HSE06 gives H interstitial near the interfaces of HfO2 on SiO2 on Si(110) (1.2 Å into the Si from interface 1, the upper (110) face of Si against SiO2, bonded to 1 O at charge +1, bonded to 1 Si at charge -1) (remark: one site in one model; a metastable level; its depth differs with its charge; this method missed its lab check) a trap energy ET − EV for the 0/-1 transition, referenced to the Si valence band of 0.98 eV, a trap depth below the Si conduction band, 0/-1 transition of 0.15 eV, an ε(0/-1) − E_VBM, a-SiO2 of 4.52 eV, an energy from the 0/-1 transition level up to the amorphous SiO2 CBM of 2.96 eV, an ε(0/-1) − E_VBM, a-HfO2 of 3.83 eV and an energy from the 0/-1 transition level up to the amorphous HfO2 CBM of 1.72 eV.

r2SCAN-D4/SMD//B3LYP-D4 predicts that HF-induced Si–C bond rupture in Si(OH)3-CH2SiH3 (a molecular model of SiC or SiCO) in aqueous media (reactants plus 6 explicit H2O, etchant conc. 1 M, dissociative mechanism) (remark: this method missed its lab check) has an activation free energy at 25 °C (largest rise from the reactants or any earlier minimum) of 137.6 kJ/mol and a log10(k_Eyring/s⁻¹) per bond at 25 °C with 1 mol/L etchant of -11.3.

r2SCAN with HSE06 band edges predicts that a nickel dopant on a hafnium site in zircon-type hafnium(IV) silicate (dopant-favourable growth limit, (Δμ_Ni, Δμ_Hf) = (-1.31, -9.45) eV with respect to the elements) (remark: not checked against measurements) has a charge-state +2 formation energy (EF at the VB maximum) of 3.52 eV, a charge-state +1 formation energy (EF at the VB maximum) of 4.25 eV, a charge-state -1 formation energy (EF at the VB maximum) of 5.90 eV, a charge-state -2 formation energy (EF at the VB maximum) of 7.90 eV and a defect formation enthalpy with the Fermi energy at midgap of 0.65 eV.

optB88-vdW//rev-vdW-DF2 gives the reaction Rh(CH2CHCH2)* → Rh* + CH2CHCH2* on Al/Rh-terminated RhAl(110) precovered with 3.0 I per nm² (A = 1.01 nm²) (remark: the same calculation in rev-vdW-DF2 missed its lab check on clean surfaces' barriers; DFT didn't follow the whole path) an activation energy from the adsorbed reactant of 1.23 eV, a reverse reaction barrier with respect to separately adsorbed products of 1.02 eV and a change in transition-state energy from the clean surface, with both energies relative to the gas of -0.24 eV.

r2SCAN+rVV10 gives an N atom (in C10H29N5Ta; bonded to 2 C and Ta, and to Si of the surface; N-C 1.48 to 1.49 Å, N-Ta 2.58 Å, N-surface Si 1.80 Å) of reacted Ta(NMe2)5 (split into C8H23N4Ta (on N and Si), H (on N) and C2H6N (on Si)) on bare β-Si3N4(0001) (coverage 0.67 per nm²) (remark: the surface is metastable, as it has a lower form; other products may be lower) a z − z(top heavy atom of the adsorbate-free surface) of 1.5 Å.

BEEF-vdW on rev-vdW-DF2 geometries gives an ordered monolayer of the phosphonic acid C10H6F17O3P (R-PO(OH)2 → RPO3H* + ½ H2, R = 1H,1H,2H,2H-perfluorodecyl) on unmodified cobalt (0001) (3.17 molecules/nm², 1 per cell) (remark: not checked against measurements) a ΔE_rxn per molecule (vs uncoated surface + gas, negative if favourable) of -2.03 eV and a bare-substrate work function of 5.14 eV.

RPBE on rescaled r2SCAN geometries predicts that a free-standing 0.73 nm thick (100) film of Al1 Pt1 [P2_13, no. 198] (6 atomic layers, Al/Pt termination on both surfaces, each cut 0.92 Å above the next Al/Pt layer, ordered F adlayer on the top surface at 4.2 atoms/nm², T = 300 K, transport along the higher-conductance in-plane <100> direction) (remark: not checked against measurements) has a ballistic Landauer conductance per unit width at μ − EF = -0.2 eV of 3.81 G₀/nm, a ballistic Landauer conductance per unit width at μ − EF = -0.1 eV of 3.52 G₀/nm, a ballistic Landauer conductance per unit width at μ − EF = +0.1 eV of 3.79 G₀/nm and a ballistic Landauer conductance per unit width at μ − EF = +0.2 eV of 4.02 G₀/nm.

transition-state theory on HSE06-D3(BJ)//r2SCAN+rVV10 gives the reaction O-SiMe2(OMe)* + H2O → O-SiMe2(OH)* + MeOH (co-reactant's ligand exchange; following O-H* + SiMe2(OMe)2 → O-SiMe2(OMe)* + MeOH; the grafted Si is bonded to one O of the surface) on α-cristobalite SiO2(101) with a single-silanol density of 4.9 nm⁻² (simulation cell of area 1.63 nm²) (remark: r2SCAN+rVV10 missed its lab check on barriers; a higher saddle may lie on the way) a lg(k/s⁻¹) for passage over the barrier from the adsorbed state at 300 °C of -0.1 and a lg(k/s⁻¹) for passage over the barrier from the adsorbed state at 400 °C of 1.6.

HSE06-D3(BJ) on r2SCAN+rVV10 geometries predicts that a bilayer of α-In2Se3-type In2Te3 (fourfold side down) midway between AbBcA BcCaB and AbBcA CaAbC stacking (stacking written from the bottom layer up, anion sites capitalized) (remark: not checked against measurements; a layer's own planes slip at some shifts, so it may keep its form only by symmetry; sensitive to the layer spacing, which this method didn't relax) has a stacking energy relative to AbBcA BcCaB of 56.70 meV per unit cell.

HSE06 gives N-on-O substitutional defect near the amorphous HfO2/amorphous InGa3Zn2O8 heterointerface (layer: amorphous HfO2, distance from interface 1: 5.5 Å, bonded atoms: 4 Hf) (remark: one site in one model; a metastable level; this method missed its lab check; includes rebonding) an unrelaxed trap level (-1 → 0, initial-state geometry) above the valence band top of amorphous InGa3Zn2O8 of 1.02 eV, a structural relaxation energy after vertical charging, q = -1 to q = 0 of 1.44 eV and a mass-weighted distortion ΔQ (0/-1) of 13.6 amu^½ Å.

PBE0-D3(BJ)//ωB97X-D3(BJ) predicts that the gas-phase ligand exchange MoO2F2 + SiH2I2 → MoO2FI + SiH2FI (remark: not checked against measurements) has an enthalpy of reaction at 298 K of -48.7 kJ/mol.

HSE06 predicts that an As dangling bond (backed by two Ga) with Se in place of the As near the interface of Al2O3 on As-terminated GaAs(001) (top interface Al2O3/GaAs(001) with As termination, no. 1, 0.7 Å on the GaAs side) (remark: one site in one model) has a total spin magnetization in charge state +1 of 1 μB, a shortest bond distance from the Se atom, to a neighbouring Ga, charge state +1 of 2.419 Å, an intrinsic atomic orbital (IAO) partial charge of Se in charge state +1 of -0.30 e and a peak single-atom spin from Hirshfeld population analysis, on As, in the +1 charge state of 0.65 μB.

HSE06-D3(BJ)//r2SCAN+rVV10 predicts that the etch reaction 1/2 Al2O3(s) + 3 iPrOH(g) → Al(OiPr)3(g) + 1.5 H2O(g) of bulk Al2O3 [R-3c] (remark: only r2SCAN+rVV10 has a lab check's verdict) has an overall reaction energy, normalized per atom removed of 2.50 eV.

rev-vdW-DF2 gives an ordered monolayer of the sulfonic acid C8H18O3S (R-SO3H → RSO3* + ½ H2, R = octyl) on bare Ag(111) (3.47 molecules per nm², 1 per cell) (remark: this kind of calculation missed its lab check; such tilts were far too large) a chain tilt angle from the surface normal of 53 degrees.

r2SCAN+rVV10 gives the etch step (*Ge)2GeF2 + H(g) → (*Ge)GeHF2 + *Ge• (H• breaking the Ge-Ge back bond; once the site has reacted with 1 F2) on F-terminated Ge(100)-(2×1) (one F per dimer atom) (in-plane cell area of 1.28 nm²) a Δμz per cell (surface with adsorbed products − initial surface, z pointing out of the surface) of 0.29 e Å.

PBEsol on rescaled r2SCAN geometries predicts that the Cu-Cu pair (Cu on Ru's site) in elemental ruthenium (Ru) [P6_3/mmc, no. 194] (separated by 2.63 Å, their lattice sites by 2.65 Å, 4 host atoms adjacent to both, 96-site supercell) (remark: the same calculation in r2SCAN missed its lab check on indium's pairs in Cu and Ag) has a binding energy Eb (positive values indicate an attractive interaction) of 0.231 eV.

r²SCAN gives V_O + S near the interface of a-HfO2 on a-In2O3 (in the amorphous HfO2, 5.4 Å away from interface 1) (remark: one site in one model; one charge is only metastable; the defect moves or rebonds away from this site; includes a wider rearrangement of the stack; an unsure charge correction; its depth differs with its charge; the same calculation in HSE06 missed its lab check) an ε(+6/0) − E_VBM, a-In2O3 of 1.30 eV and an ε(+4/+3) − E_VBM, a-In2O3 of 1.88 eV.

r2SCAN on HSE06 geometries gives a nitrogen–titanium defect pair (N_O–Ti_Zr) in monoclinic zirconium(IV) oxide (charge 0, spin 1/2, on the O site with 3 Zr at a mean 2.09 Å, about C1 symmetry, nucleus: Ti with 6 O at 1.86 to 2.35 Å and 1 N at 1.96 Å, part of the defect, 1.96 Å from the atom with the most spin) (remark: transition-metal guests' couplings missed their lab check; this charge is never the stable one; much of the isotropic part may be the PAW potential's error; the orbital term is left out, and may be large; in a test radical the isotropic part was over 25% off the all-electron value) an A_iso(⁴⁷Ti) of 7.19 MHz.

HSE06 gives the indium vacancy near the interface between Al2O3 and As-terminated In0.5Ga0.5As(001) (2.3 Å into the In0.5Ga0.5As from interface 2, lower As-terminated (001) In0.5Ga0.5As surface against Al2O3, 4 As nearest neighbours) (remark: one site in one model; a metastable level; the defect moves or rebonds away from this site; includes a wider rearrangement of the stack; this method missed its lab check) an energy of the -1/-2 transition level relative to the valence-band edge of In0.5Ga0.5As of 0.43 eV, a depth of the (-1/-2) level below the In0.5Ga0.5As conduction band minimum of 0.08 eV, an ε(-1/-2) − E_VBM, a-Al2O3 of 4.02 eV and an energy from the -1/-2 transition level up to the amorphous Al2O3 CBM of 1.42 eV.

r2SCAN with HSE06 band edges predicts that interstitial nitrogen in Aurivillius-phase strontium bismuth tantalum oxide [Cmc2_1, no. 36] (remark: a lower state may be missing; an unsure finite-size correction; the host's gap is unsure) has a transition level ε(+5/+3) measured from the VBM of 1.49 eV and a transition level ε(+5/+3) measured down from the CBM of 2.28 eV.

transition-state theory on HSE06-D3(BJ)//r2SCAN+rVV10 predicts that the reaction O-Ti(NMe2)3* → O-Ti(NMe2)(NMeCH2)* + HNMe2 (hydrogen transfer between ligands; following O-H* + Ti(NMe2)4 → O-Ti(NMe2)3* + HNMe2; the grafted Ti is bonded to one O of the surface) on hydroxylated anatase TiO2(001), with 4.7 terminal OH per nm² (1.28 nm² cell) (remark: not checked against measurements; the products lie above the transition state; the starting surface has a lower form) has a log₁₀ of the first-order rate constant for barrier crossing at 100 °C, in s⁻¹ of -7.8, a log₁₀ of the first-order rate constant for barrier crossing at 200 °C, in s⁻¹ of -3.6, a log₁₀ of the first-order rate constant for barrier crossing at 300 °C, in s⁻¹ of -0.8 and a log₁₀ of the first-order rate constant for barrier crossing at 400 °C, in s⁻¹ of 1.2.

r²SCAN predicts that a Ga vacancy near the interface of HfO2 on GaAs(110) (3.3 Å into the GaAs from interface 2, the lower (110) face of GaAs against HfO2, at a site bonded to 4 As) (remark: one site in one model; one charge is only metastable; the defect moves or rebonds away from this site; not converged with the cell's size; the same calculation in HSE06 missed its lab check) has an energy of the +3/+1 transition level relative to the valence-band edge of GaAs of -0.13 eV.

PBE0-D3(BJ)/SMD//B3LYP-D4 gives the Si-N bond-breaking reaction in wet etching of silicon nitride (modeled as a Si(NH2)(OH)2-NH2 cluster) by aqueous HF2⁻ with NH4⁺ (microsolvated by 3 additional H2O, c(preassociated etchant) = 1 mol/L, associative path) (remark: this method missed its lab check; ωB97M-V's Si-N barriers are far below those from measured etch rates) an activation free energy at 25 °C (largest rise from the reactants or any earlier minimum) of 27.5 kJ/mol and a log10 of the pseudo-first-order Eyring rate constant per bond in s⁻¹ at 25 °C and 1 mol/L preassociated etchant of 8.0.

rev-vdW-DF2 predicts that the band of the Mo-Cl stretch of Cl bonded to Mo (one mode per cell) at the reacting site after the step MoO2Cl2 → MoO2Cl* + Cl* on adsorbate-free InP(110) (simulation cell of 1.5 nm²) (remark: not checked against measurements; the product may have lower forms) has an IR band intensity per simulation cell (electric field along the surface normal) of 40 km/mol.

harmonic transition-state theory on RPBE//rev-vdW-DF2 gives the surface reaction CH2C(O)CHCHCHC_ads → CH2C(O)CCHCHC_ads + H_ads on single-crystal Pt(111) a log10 k_fwd (s⁻¹) at 200 °C of 11.7, a log10 k_fwd (s⁻¹) at 300 °C of 12.1, a log10 k_fwd (s⁻¹) at 400 °C of 12.4 and a 300 °C reverse rate constant per site at unit coverages, log10(k/s⁻¹) of 9.9.

PW6B95-D3(BJ)//ωB97X-D3(BJ) predicts that the gas-phase ligand exchange MoH(O)2Cl + SiH4 → MoH2(O)2 + SiH3Cl (remark: not checked against measurements) has an enthalpic barrier at 298 K from infinitely separated reactants along the singlet reaction path of 77.9 kJ/mol.

RPBE//rev-vdW-DF2 predicts that HI/Si-terminated NbSi2(10-12) with an F precoverage of 7.8 nm⁻² (A = 1.53 nm²) (remark: the same calculation in rev-vdW-DF2 missed its lab check on clean surfaces; the surface itself rearranges; the layer rearranges into a lower form than its reference) has an adsorption energy, with more negative values meaning stronger binding of 0.14 eV and a change in adsorption energy relative to the clean surface (positive = weaker binding) of 0.05 eV.

r²SCAN predicts that a vacancy of N in BN [F-43m] (net spin 0 μB at charge +3 and 1 μB at charge +2) (remark: one charge would lose its carrier to a band; such barriers missed their lab check, and real ones can be far lower) has a classical barrier for hole capture at charge state +2 (configuration-coordinate diagram) of 0.31 eV and a Marcus-theory energy barrier to hole capture, initial charge +2 of 0.30 eV.

r²SCAN predicts that C on As's site next to a vacancy of B in cubic BAs [F-43m] (charge 0, C3v symmetry, local vibrational mode: the 4th highest of 5, in a phonon gap) (remark: its lab check passed, but had no case like this; a nearby empty level may soften the modes too much; another spin is lower in r2SCAN) has a harmonic vibrational frequency of 422 cm⁻¹ and a harmonic vibrational wavenumber after ¹²C → ¹³C isotopic substitution of the defect's C of 413 cm⁻¹.

r²SCAN gives bismuth at the coincidence-lattice interface of molybdenum (110) with the oxygen-terminated (0001) face of α-quartz SiO2 (area per solute 1.19 nm², supercell with 17:6 surface cells, rotation angle 4.7°, in-plane strains in SiO2 of -0.9% and -4.3%) (remark: not checked against measurements; an idealized interface, with no sites tried inside the SiO2; the partner has distorted) an energy change on moving the solute from a substitutional site in bulk Mo to the most stable segregation site of -1.88 eV.

r2SCAN+rVV10 gives the etch step (*Ge)(*Si)(*SiH)GeH + H2O(g) → (*Ge)(*SiH)GeH(OH) + *SiH (H2O breaking the Ge-Si back bond) on (2×1)-reconstructed Si0.5Ge0.5(100) surface with each dimer atom terminated by one hydrogen atom (reacting Ge with initial Ge–H 1.54 Å, Ge–Si 2.40 and 2.46 Å and Ge–Ge 2.44 Å, 2.40 Å bond cleaved, 1.22 nm² supercell) (remark: its k-points omit Γ, so the gap may be too wide; one random arrangement of the alloy) a highest occupied orbital energy of the initial slab on the absolute vacuum scale of -5.06 eV and an E_LUMO − E_vac of the slab before reaction of -3.38 eV.

PBEsol ΔSCF on r2SCAN+rVV10 geometries gives a Hf atom (bonded to 4 Cl, and to 3 O of the surface) of intact adsorbed HfCl4 on hydroxylated m-HfO2(001) at a bridging OH coverage of 7.6 nm⁻² (adsorbed at an areal density of 0.95/nm²) (remark: its lab check passed, but had no case like this; partly dissociated, with a bond stretched by over 18%; its calibration, in a metal, may not carry over; less sure for a transition metal in a compound) a Hf 4f7/2 BE (vs. E_vac of the adsorbate-free surface, one-point calibration to experiment) of 21.53 eV.